Simulation summary

compound, space group, functional, frequency of the lowest Γ-point optical mode (negative values denote imaginary frequencies) [cm-1], isotropic average of the lattice thermal conductivity tensor at 300 K [W/(m K)], mean κ_lat of the monoisotopic crystal at T = 300 K [W/(m K)]
monoclinic CuHgInTe3, Cm, DFT-PBEsol, 29.23, 2.440, 2.453